Computed values

Task: estimate the DFT (PBEsol) result for ZrMoCoSi2 (space group I-4m2) (+1% biaxial strain in the (001) plane).
Answer: length of lattice vector a 3.782 angstrom, c lattice constant 10.48 angstrom, calculated density 6.694 g/cc, avg. NN distance rNN 2.462 angstrom, d_min(Zr–first shell) 2.912 angstrom and maximum first-shell Zr–neighbour separation r_max 3.232 angstrom